L10 CoPt(110) surface, 5.6 Å thick
functional: DFT (PBEsol)
work function: 5.28 eV

InAlO3(11-20) surface (R3c), 7.7 Å thick
functional: DFT (PBE)
theoretical band gap: 1.82 eV

YB6 (yttrium hexaboride) (Pm-3m), (111) surface plane, 7.1 Å thick
functional: DFT (PBE)
work function: 4.71 eV
experiment: YB6 (Pm-3m): work function = 2.22 eV (thermionic emission)

GeSe2 (I-42d), (110) surface, 10.7 Å film
functional: HSE06 hybrid DFT
ionization potential: 6.81 eV

Hg2ZnTe3 (Imm2)
functional: DFT (PBE)
shear modulus (Hill average): 15.34 GPa
Young's modulus (Hill average): 40.40 GPa
Poisson's ratio (Hill average): 0.317
longitudinal speed of sound in a polycrystal: 2.883 km/s
transverse speed of sound in a polycrystal: 1.494 km/s
elastic Debye temperature: 153.4 K

LaPd2Si2 (I4/mmm), ε_biaxial = +1.5%, strain plane (001)
functional: optB88-vdW
density of states within about 0.4 eV of the Fermi level: 0.507 states/eV per atom

GeSi2N4 (Cc), neutral N-on-Ge antisite, 28-atom cell
functional: PBE+D2
net spin moment of the cell: 1 μB
largest spin moment on one atom: 0.165 μB

In2GaAlO6 (R3), neutral V(Ga), 40-atom cell, μ_i = μ_i(pure element)
functional: PET-OMat-S (machine-learned potential)
defect formation energy: 8.27 eV